Relaxed structures from a DFT study of the reaction HI* + Cl* → HCl* + I* on Ir(111) precovered with 7.8 Cl per nm²

They can include metastable forms and reference structures, such as a clean host or a free molecule. Learned potentials proposed many of the starting structures, and made any amorphous part.

A slab (Cl8Ir96), relaxed in rev-vdW-DF2 with the first 64 atoms held:
104
Lattice="10.9144 0 0 -5.4572 9.4522 0 0 0 30" pbc="T T F"
Ir 1.364 0.788 6
Ir 4.093 0.788 6
Ir 6.822 0.788 6
Ir 9.55 0.788 6
Ir 0 3.151 6
Ir 2.729 3.151 6
Ir 5.457 3.151 6
Ir 8.186 3.151 6
Ir -1.364 5.514 6
Ir 1.364 5.514 6
Ir 4.093 5.514 6
Ir 6.822 5.514 6
Ir -2.729 7.877 6
Ir 0 7.877 6
Ir 2.729 7.877 6
Ir 5.457 7.877 6
Ir 0 0 8.228
Ir 2.729 0 8.228
Ir 5.457 0 8.228
Ir 8.186 0 8.228
Ir -1.364 2.363 8.228
Ir 1.364 2.363 8.228
Ir 4.093 2.363 8.228
Ir 6.822 2.363 8.228
Ir -2.729 4.726 8.228
Ir 0 4.726 8.228
Ir 2.729 4.726 8.228
Ir 5.457 4.726 8.228
Ir -4.093 7.089 8.228
Ir -1.364 7.089 8.228
Ir 1.364 7.089 8.228
Ir 4.093 7.089 8.228
Ir 0 1.575 10.456
Ir 2.729 1.575 10.456
Ir 5.457 1.575 10.456
Ir 8.186 1.575 10.456
Ir -1.364 3.938 10.456
Ir 1.364 3.938 10.456
Ir 4.093 3.938 10.456
Ir 6.822 3.938 10.456
Ir -2.729 6.301 10.456
Ir 0 6.301 10.456
Ir 2.729 6.301 10.456
Ir 5.457 6.301 10.456
Ir -4.093 8.665 10.456
Ir -1.364 8.665 10.456
Ir 1.364 8.665 10.456
Ir 4.093 8.665 10.456
Ir 1.364 0.788 12.684
Ir 4.093 0.788 12.684
Ir 6.822 0.788 12.684
Ir 9.55 0.788 12.684
Ir 0 3.151 12.684
Ir 2.729 3.151 12.684
Ir 5.457 3.151 12.684
Ir 8.186 3.151 12.684
Ir -1.364 5.514 12.684
Ir 1.364 5.514 12.684
Ir 4.093 5.514 12.684
Ir 6.822 5.514 12.684
Ir -2.729 7.877 12.684
Ir 0 7.877 12.684
Ir 2.729 7.877 12.684
Ir 5.457 7.877 12.684
Ir 5.463 0.015 14.903
Ir -1.352 2.363 14.923
Ir 1.363 2.361 14.858
Ir 4.093 2.357 14.885
Ir 6.846 2.367 14.945
Ir -2.713 4.715 14.891
Ir 0.015 4.74 14.946
Ir 2.752 4.727 14.949
Ir 5.462 4.725 14.882
Ir -4.093 7.103 14.896
Ir -1.37 7.077 14.905
Ir 1.387 7.075 14.906
Ir -5.451 9.449 14.925
Ir -2.713 9.442 14.938
Ir 2.719 9.439 14.911
Ir 4.109 7.093 14.96
Ir 0.037 1.591 17.044
Ir 2.726 1.565 17.052
Ir 5.457 1.573 17.106
Ir 8.185 1.557 17.112
Ir -1.344 3.937 17.149
Ir 1.384 3.936 17.082
Ir 4.111 3.909 17.091
Ir 6.867 3.92 17.05
Ir -2.699 6.31 17.057
Ir 0.01 6.278 17.08
Ir 5.452 6.314 17.075
Ir -1.37 8.672 17.075
Ir 1.371 8.671 17.058
Ir 4.086 8.662 17.108
Ir 2.758 6.285 17.155
Ir -4.078 8.664 17.153
Cl 1.45 2.441 19.021
Cl 6.81 5.525 18.955
Cl -0.039 7.891 19.004
Cl 8.951 0.445 19.139
Cl 4.873 2.723 19.157
Cl -1.315 4.024 19.471
Cl 2.875 6.182 19.467
Cl -3.99 8.684 19.473
